{"formula": "copper on the gallium site with added hydrogen near the interface of a-Al₂O₃ on a-InGaZnO₄", "case": "d_int = 1.9 Å (in a-InGaZnO₄, from interface #1)", "xc": "r2SCAN meta-GGA", "remark": "one site in one model; one charge is only metastable; the glass itself may hold the carrier; the same calculation in HSE06 missed its lab check", "defect level (0/-1) above EV of a-InGaZnO₄ [eV]": 1.96}
{"formula": "interstitial O near the interface of amorphous SiO2 on amorphous InGaZnO4 (model 2)", "case": "1.1 Å into the amorphous InGaZnO4 from interface 2, bonded to 2 In + 1 Zn at charge +2, bonded to 2 In + 1 Zn at charge -2", "xc": "HISS", "remark": "one site in one model; a metastable level in HSE06; not converged with the cell's size; the same calculation in HSE06 missed its lab check", "defect level (-1/-2) above EV of a-InGaZnO₄ [eV]": 2.04}